DFT results

r²SCAN+rVV10 predicts that AlAs (aluminum arsenide) (spin-unpolarized) has a ΔH$_{f}$ of -0.61 eV per atom. As measured, AlAs (F-43m) has a formation enthalpy of -116.3 kJ/mol, or -0.6027 eV/atom (298.15 K). r²SCAN+U+rVV10 predicts that Cu$_{2}$VO$_{3}$(PO$_{4}$) (space group Cc) has a ΔH$_{f}$ of -1.83 eV per atom. r2SCAN meta-GGA predicts that Mg$_{2}$AlCr$_{3}$S$_{8}$ (magnesium aluminum chromium sulfide) (space group R$\bar{3}$m) has a ΔH$_{f}$ of -1.28 eV per atom. r2SCAN meta-GGA gives LiBa$_{16}$Ag$_{7}$Sc$_{8}$O$_{32}$ (space group I4/mmm) a ΔH$_{f}$ of -2.75 eV per atom. r2SCAN meta-GGA gives Sc6S5 (space group C2/m) a ΔH$_{f}$ of -1.93 eV per atom. r2SCAN meta-GGA gives Li$_{2}$Pt$_{5}$Si$_{3}$ (lithium platinum silicide) (space group Cmc2$_{1}$) a ΔH$_{f}$ of -0.77 eV per atom. r2SCAN meta-GGA predicts that Hf$_{4}$ZrN$_{6}$ (hafnium zirconium nitride) (space group Cmcm) has a ΔH$_{f}$ of -1.88 eV per atom. r²SCAN+rVV10 gives calcite-type GaBO$_{3}$ a ΔH$_{f}$ of -2.39 eV per atom. HSE06 hybrid DFT predicts that CaY$_{2}$O$_{4}$ (calcium yttrium oxide) (space group Pnma) has a ΔH$_{f}$ of -3.44 eV per atom. r2SCAN meta-GGA gives Y$_{3}$Ni$_{4}$Si$_{4}$ (yttrium nickel silicide) (space group Immm) a ΔH$_{f}$ of -0.85 eV per atom. r2SCAN meta-GGA predicts that La8Hf15CoIr16 (space group P-4m2) has a ΔH$_{f}$ of -0.85 eV per atom. r2SCAN meta-GGA predicts that orthorhombic CdO2Sr (space group Pnma, no. 62) has a ΔH$_{f}$ of -2.13 eV per atom. r2SCAN meta-GGA predicts that Mn$_{3}$YBa$_{2}$O$_{8}$ (space group P4/mmm) has a ΔH$_{f}$ of -2.74 eV per atom. r²SCAN+rVV10 gives triclinic CaGe$_{2}$O$_{5}$ a ΔH$_{f}$ of -2.35 eV per atom. r2SCAN meta-GGA gives Ba$_{3}$Lu$_{2}$O$_{6}$ (barium lutetium oxide) (space group I4/mmm) a ΔH$_{f}$ of -3.27 eV per atom. r2SCAN meta-GGA predicts that intermetallic Pd$_{3}$PtBi$_{4}$ (space group Cm) has a ΔH$_{f}$ of -0.24 eV per atom. r2SCAN meta-GGA predicts that TiV$_{2}$C (titanium vanadium carbide) (space group Cmcm) has a ΔH$_{f}$ of -0.44 eV per atom. r²SCAN+rVV10 predicts that K2TeI2Cl4 (space group I4/m) has a ΔH$_{f}$ of -1.29 eV per atom. r2SCAN meta-GGA predicts that NaBaYWO$_{6}$ (space group F$\bar{4}$3m) has a ΔH$_{f}$ of -2.94 eV per atom. r²SCANh gives Mg$_{24}$Al$_{15}$AsN$_{32}$ (space group P1) (spin-unpolarized) a ΔH$_{f}$ of -1.07 eV per atom. r2SCAN meta-GGA predicts that Sr$_{2}$Bi$_{2}$S$_{5}$ (strontium bismuth sulfide) (space group Pnma) has a ΔH$_{f}$ of -1.30 eV per atom. r2SCAN meta-GGA gives ReGa$_{26}$As$_{27}$ (rhenium gallium arsenide) (space group F$\bar{4}$3m) a ΔH$_{f}$ of -0.40 eV per atom. r²SCAN+rVV10 gives Cd(C4H3O2N2)Cl·H2O (space group P21/c) a ΔH$_{f}$ of -0.66 eV per atom. r2SCAN meta-GGA gives Y2Fe17C2 (space group C2/m) a ΔH$_{f}$ of -0.04 eV per atom.